formula & symmetry & method & net magnetic moment μ [μB/atom] \\
\hline
rock-salt BaS & Fm-3m & vdW-DF-cx & 0.0 \\
lithium calcium rhodium nitride LiCa2RhN2 & #47 & DFT-r2SCAN & 0.0 \\
AlTi4N5 & P4/nmm & DFT-r2SCAN & 0.0 \\
Ge2SiO6 & #149 & r²SCAN+rVV10 & 0.0 \\